Computed values

(221) AuCu3-type YSn$_3$ surface (Pm$\bar{3}$m) | r2SCAN meta-GGA | surface energy per unit area 0.50 J/m²
zirconium(IV) oxide (ZrO$_2$) (Pbca) | HSE06 hybrid DFT | calculated bandgap 5.44 eV [experiment: ZrO2 (phase not stated): band gap 5.8 eV]